Computed values

Formula	Symmetry	Method	Net magnetic moment [μB/atom]
skutterudite RhAs3	-	r²SCAN	0.00
AlPS4	P-42c	r2SCAN+rVV10	0.00